Within r²SCAN+rVV10, a film of orthorhombic PtSi(100) on cubic PtAl(111) is found to have a work of separation of 3.55 J/m², a shortest distance across of 2.30 Å and a contact potential of 0.531 eV.
a film of rhombohedral PtCoO₂(0001) on cubic LiTl(111), fit 2 was studied in r²SCAN+rVV10, where its work of separation equals 4.12 J/m², its shortest distance across equals 2.51 Å and its contact potential equals 2.08 eV.